| Formula | Symmetry | Case | Theory | Result |
|---|---|---|---|---|
| ordered Zr$_{0.5}$Ti$_{0.5}$O$_2$ | Cmmm, no. 65 | +2.4% biaxial strain in the (001) plane | LDA | longest Ti bond length in the first coordination shell 1.983 Å; strain perpendicular to the (001) plane -1.506 % |
| ordered TiGe$_{0.5}$Si$_{1.5}$ | P2/c, no. 13 | -1% biaxial strain in the (001) plane | PBEsol | longest Ti bond length in the first coordination shell 3.226 Å; strain perpendicular to the (001) plane 0.242 % |
| VTi$_2$ZrN$_4$ | P2/m, no. 10 | +2% biaxial strain in the (010) plane | PBEsol | longest Ti bond length in the first coordination shell 2.175 Å; strain perpendicular to the (010) plane -1.242 % |
| Ti$_2$MoVSi$_4$ | Pmm2, no. 25 | +1.5% biaxial strain in the (010) plane | PBE | longest Ti bond length in the first coordination shell 2.982 Å; strain perpendicular to the (010) plane -1.164 % |
| TiTaNb$_2$Co$_4$ | Amm2, no. 38 | -1.6% uniaxial strain along [001] | PBEsol | longest Ti bond length in the first coordination shell 2.839 Å; average strain perpendicular to the loading direction 0.610 % |
| HfTi3O8 | C222 | - | PBEsol | longest Ti bond length in the first coordination shell 2.049 Å |
| Ti$_2$W$_5$ | Fmmm, no. 69 | - | PBEsol | longest Ti bond length in the first coordination shell 2.739 Å |